First-principles data

formula  case  method  remark  result
reactant complex of the gas-phase protolysis Hf(N(CH3)2)4 + CH3OH → Hf(N(CH3)2)3(CH3O) + HN(CH3)2  spin-zero state  r2SCAN-D4//ωB97X-D3(BJ)  not checked against measurements  298 K enthalpy referenced to the isolated reactants -44.3 kJ/mol
clean (001) face of HfO2 in the monoclinic phase  F atom (in F4Mo; bonded to Mo; F-Mo 1.86 Å) of reacted MoF6 (split into F4Mo (on Hf and O) and 2 × F (on Hf)), surface coverage 0.95 nm⁻²  r2SCAN ΔSCF on r2SCAN+rVV10 geometries  its lab check passed, but had no case like this; the surface is metastable, as it has a lower form; other products may be lower  BE(F 1s) relative to E_vac of the surface prior to adsorption (single-line experimental calibration) 690.70 eV
amorphous In-Ga-O with In:Ga = 2:1  O atom (bonded to 2 In and 1 Ga; to 3 In and 1 Ga without the defect; 1.81 Å from the defect) at interstitial H (charge -1; as a hydroxyl; nearest metals In at 2.4 Å, In at 2.5 Å, In at 2.5 Å, In at 2.9 Å and Ga at 3.2 Å)  r2SCAN  such values missed their lab check; a learned potential made the glass; it may ionize in a larger cell; metals trap two of the electrons, and in HSE06 such forms are almost never as stable as charge +1; includes a lasting rearrangement of the glass  C_Q (e²qQ/h) of ¹⁷O 4.19 MHz; asymmetry ηQ of the quadrupole coupling tensor 0.88
amorphous In-Zn oxide (In:Zn = 2:1)  In atom (bonded to 5 O; 2.61 Å from the defect) at interstitial H (charge +1; as a hydroxyl; nearest metals In at 2.6 Å, In at 2.7 Å, In at 2.7 Å, Zn at 2.8 Å and In at 2.9 Å)  r2SCAN  not checked against measurements; a learned potential made the glass; includes a lasting rearrangement of the glass; without the cell's charged background, about 0.2 eV higher per unit of positive charge; with the core hole its sign may differ  initial-state indium 1s core-electron binding energy minus its mean value in the film without defects 0.11 eV; ΔEB(In 1s, initial state) with respect to the same site in the defect-free cell -0.04 eV
OH/NH-terminated β-Si3N4(0001) (6.0 OH nm⁻², 6.0 NH nm⁻²)  band of the Si-O stretch of OH bonded to Si (2 modes per cell) at the reacting site before the step O-H* + SiMe3(NMe2) → O-SiMe3* + HNMe2, in-plane cell area of 1.5 nm²  PBEsol  such values missed their lab check in r2SCAN+rVV10  harmonic vibrational frequency (intensity-weighted average) 913 cm^-1
GaN(0001) with 7.6 × 10¹⁴ HCl/cm² adsorbed on an initial termination of 75% Ga–OH and 25% Ga–H2O  removal of one surface atom as GaCl3(g), surface area of 1.05 nm² per cell  RPBE//r2SCAN+rVV10  not checked against measurements; a rebuilt layer, which a real surface needn't reach; an upper bound; the polar slab has an unscreened field; the starting surface has a lower form  ΔE_removal at the most favorable site found, with any ligands drawn from the surface 1.00 eV
rearranged amorphous InGaZnO4 with OH, then modified by adding 1.7 HCl per nm²  recoil ejection of GaCl from the surface, whole GaCl group kicked along the outward surface normal, 3 Ga–O bonds to the surface, group's Ga atom 1.71 Å below the topmost atom, 1.16 nm² cell, 0 K  HSE06 on r2SCAN geometries  not checked against measurements; a learned potential made the glass  unrelaxed binding energy of GaCl (cost of removal as a neutral unit, all atoms fixed) 8.64 eV
amorphous InGaZnO_x (In/Ga/Zn molar ratio 2/1/3)  O atom (bonded to 2 In and 2 Zn; 3.09 Å from the defect) at interstitial H (charge -1; as H on metal; nearest metals Zn at 1.5 Å, Zn at 1.8 Å, Zn at 1.9 Å, Zn at 2.9 Å and Zn at 3.4 Å)  LAK on r2SCAN geometries  such values missed their lab check; a learned potential made the glass; usually not the lowest form at this charge; includes a lasting rearrangement of the glass  C_Q (e²qQ/h) of ¹⁷O -1.24 MHz
2H-moly disulfide  C–N complex (C_S–N_S), 2H polytype, at the measured lattice, charge -1, C3v symmetry, local vibrational mode: the 2nd highest of 4, shared by the defect's C and N  HSE06  -  harm. freq. 795 cm^-1
polar orthorhombic (Pca21) HfO2 with Y on 6.25% of the cation sites and compensating vacancies on 1.56% of the O sites, with the dopants filling adjacent cation planes in turn, normal to the polar phase's b axis  no applied stress or strain, modeled with a Hf30Y2O63 cell  r2SCAN  not checked against measurements  B_VRH 209 GPa; polycrystalline shear modulus in the Hill approximation 108 GPa
surface reaction CH3CH(CH3)OH_ads → CH3CH(CH2)OH_ads + H_ads on Ru(0001) with 9.8 × 10¹⁴ cm⁻² of preadsorbed CO  in-plane cell area 1.02 nm²  harmonic transition-state theory on RPBE//rev-vdW-DF2  any barrier to entering the layer is left out; may be too fast, as any rise to the separated fragments isn't counted  log10 of the reactive sticking coefficient at 300 °C, neglecting site blocking by the layer -21.9
uncharged aqueous species [Au(C2HO4)(H2O)]  linear, singlet, ligand bound by 1 carboxyl O, protonated at carboxyl O; ligand, in any protonation state: oxalate  B3LYP-D4/C-PCM with no outer waters  -  r(Au–O_carboxyl) 2.031 Å; r(Au–O_water) 2.081 Å